Calculated properties

| Crystal | Symmetry | Case | Theory | Remark | Result | measured |
|---|---|---|---|---|---|---|
| ordered In₀.₅Ga₀.₅Te | I4/mcm, tetragonal | +2.4% uniaxial strain along [001], other dimensions held | PBEsol | - | nearest-neighbor distance averaged over all atoms 2.856 Å; minimum first-shell coordination distance d_min of In 3.420 Å; maximum distance from In to its first-shell neighbors 3.497 Å | - |
| YSc2In2N5 | R-3m | +0.5% biaxial strain in the (11-20) plane | PBEsol | - | mean atomic volume 12.4 Å3/atom | - |
| Cu2Co3Ni3 | P4mm | - | SevenNet-l3i5 (machine-learned potential) | without LO-TO splitting | highest Γ-point phonon frequency 306 cm⁻¹ | - |
| NaCl-type hafnium carbide | - | - | PBE+SOC | - | bulk modulus B 235 GPa | bulk modulus = 241 GPa (298 K) |
| BiMnS₃ | C2/m, monoclinic | +0.75% biaxial strain in the (010) plane | LDA | - | net magnetization 0.00 μB/atom | - |
| ordered PbSn₂S₀.₅Se₂.₅ | Cm, monoclinic | - | MACE-MPA-0 (machine-learned potential) | - | bulk modulus B 44 GPa | - |
| Al₃PSb₂ | Imm2, orthorhombic | - | PBEsol | - | Hill shear modulus 33.11 GPa; Young's modulus (Voigt–Reuss–Hill average) 84.42 GPa; Voigt-Reuss-Hill Poisson ratio ν_VRH 0.275; empirically estimated Vickers hardness 5.000 GPa; speed of sound (longitudinal, polycrystalline) 5.310 km s⁻¹ | - |
| HfNbO₈Zr₂ | Pmm2, orthorhombic | +1.5% uniaxial strain along [100] | PBEsol | - | strain energy Es 1.898 meV/atom; σ_uniaxial (tensile > 0) 3.877 GPa | - |
| BaHf₂O₆Sn | I-42m, tetragonal | - | PBE | doubtful | directionally averaged hole effective mass (harmonic mean) 1.143 m_0 | - |
| ordered Mg₀.₂Zn₀.₈O | I-4m2, tetragonal | - | SevenNet-0 (machine-learned potential) | without LO-TO splitting | highest Γ-point phonon frequency 590 cm⁻¹ | - |
| ordered Cd₀.₂₅Hg₀.₅Zn₀.₂₅Te | Pmm2, orthorhombic | - | MACE-MPA-0+D3(BJ) (machine-learned potential) | - | bulk modulus B 42 GPa | - |
| hcp Fe | P63/mmc | +1.5% uniaxial strain along [11-20] | EAM (force field) | - | minimum optical phonon frequency ω_min at the Γ point (imaginary modes negative) 75.13 cm⁻¹ | - |
| half-Heusler PdSbSc | - | - | r²SCAN | without LO-TO splitting | highest Γ-point phonon frequency 216 cm⁻¹ | - |
| AlBGaP₃ | C222₁, orthorhombic | +1.5% shear strain between [010] and [001] | PBE | - | nearest-neighbor distance averaged over all atoms 2.132 Å; minimum first-shell coordination distance d_min of P 2.009 Å; maximum distance from P to its first-shell neighbors 2.039 Å | - |
| BiGeSbTe₄ | R3m, rhombohedral | +2% biaxial strain in the (0001) plane, other dimensions held | HSE06 | doubtful: the step to a band edge, which was taken from another method's bands, may not hold here | computed VBM–CBM gap 0.33 eV | unstrained BiGeSbTe4 (trigonal, R-3m): band gap = 0.2 eV |
| rutile tin dioxide | - | - | r²SCAN+D3(BJ)-ATM | - | bulk modulus B 211 GPa | bulk modulus = 218 GPa (cassiterite, isothermal) |